DFT results

Li2Sn2S3 [C2/m] by r²SCAN+rVV10 → bulk modulus K 32 GPa
Hg3SeS2 [Cc], temperature: 300 by Boltzmann equation in the hybrid HSE06 (remark: k-mesh untested) → mean phonon thermal conductivity at 300 K from Boltzmann transport with the HSE06 hybrid functional 0.83 W m-1 K-1, κL along the lowest-κ direction at 300 K (HSE06, BTE) 0.76 W m-1 K-1, lattice thermal conductivity anisotropy ratio κ_max/κ_min at 300 K (BTE, HSE06) 1.22
BeZn3Te4 [P-43m], temperature: 300 by HSE06 → HSE06 lattice thermal conductivity κ_lat in the c direction at 300 K from the phonon Boltzmann equation 15.05 W m-1 K-1
CdHg2Te2Se [P3m1] by r²SCANh → theoretical electronic band gap 0.2 eV
Sn2MgO3 [Cmcm] by r²SCAN+rVV10 → aa component of the lattice thermal conductivity tensor at 300 K (BTE with r2SCAN force constants) 2.27 W m-1 K-1, b-axis lattice thermal conductivity at 300 K from the Boltzmann transport equation with r2SCAN 6.37 W m-1 K-1, lattice thermal conductivity κL in the c direction at 300 K from the phonon BTE with the r2SCAN functional 11.77 W m-1 K-1, MFP below which phonons contribute 50% of κ_lat at 300 K (r²SCAN, BTE) 33.1 nm, direction-averaged phonon thermal conductivity of the isotopically pure crystal at 300 K from the Boltzmann transport equation with r2SCAN 6.92 W m-1 K-1, proportion of heat-carrying phonon scattering due to four-phonon interactions in an r2SCAN BTE calculation at 300 K 7.3 %
KGdW2O8 [C2/c] by r²SCAN+U → lowest zone-center optical phonon frequency 76 cm^-1
LiBeAs [P4/nmm] by r2SCAN → ρ 3.49 g/cc, signed distance to the hull of all other phases (positive above) -113 meV atom⁻¹, E_coh 3.33 eV per atom [measured: density = 3.41 g/cm³ (ZrSiS type, single crystal)]
NbCuO3F [P-1], temperature: 300 by Boltzmann equation in the hybrid HSE06 → mode-averaged phonon linewidth normalized by frequency at 300 K with the HSE06 hybrid functional 2.2 %, off-diagonal share of the phonon thermal conductivity at 300 K calculated with HSE06 7.30 %
Al2Ga2Sr (112) [I4/mmm] by r2SCAN → E_surf 0.8 J/m²
schafarzikite-type MgSb2O4 by r2SCAN → static dielectric constant κ 9
HgCs2AsI6 (331) [Fm-3m] by r²SCAN+rVV10 → E_surf 0.2 J/m²
Rh3Ti2 [I4/mmm] by r2SCAN → ρ 9.15 g/cc, signed distance to the hull of all other phases (positive above) 81 meV atom⁻¹, E_coh 5.88 eV per atom, DOS(EF) 0.74 per eV per atom
CuAu2PO4 [P1] by HSE06 → formation energy from the elements -1.0 eV per atom
Mg5BaO6 [C2/m] by r2SCAN → formation energy from the elements -2.7 eV per atom
Al2Pd2La (111) [P4/nmm] by r2SCAN → E_surf 1.3 J/m²
MoDyB4 [Pbam] by HSE06 (remark: 4f levels left out) → theoretical Eg^dir 0.60 eV